First-principles data

compound  case  theory  remark  QTAIM charge of the molecule [e]  length of the molecule's longest bond [angstrom]  maximum host-atom displacement [angstrom]  energy cost of deforming the glass [eV]
SiO2 with an amorphous structure  one CH4 molecule, most favorable site in one cell, center to nearest glass atom 3.24 Å before insertion, shortest contact after insertion 2.65 Å for H–O, no thermal motion  r2SCAN+rVV10  a learned potential made the glass  0.01  1.092  0.05  0.00